Mg3CoCl8 (space group R-3m); r2SCAN+U+rVV10; layer strain upon isolation from the bulk 0.0 %; basal spacing of the crystal 5.82 Å; nearest atom-pair distance across the interlayer gap 3.71 Å
tetragonal BaCuAl (space group P4/nmm); r2SCAN+rVV10; layer strain upon isolation from the bulk 0.0 %; basal spacing of the crystal 9.76 Å; nearest atom-pair distance across the interlayer gap 4.92 Å
rhombohedral Ge5Te6 (space group R-3m); r2SCAN+rVV10; layer strain upon isolation from the bulk -0.3 %; basal spacing of the crystal 20.70 Å; nearest atom-pair distance across the interlayer gap 3.91 Å
tetragonal Cu2CrTe4 (space group P-42m); r2SCAN+rVV10; layer strain upon isolation from the bulk 0.2 %; basal spacing of the crystal 5.83 Å; nearest atom-pair distance across the interlayer gap 3.83 Å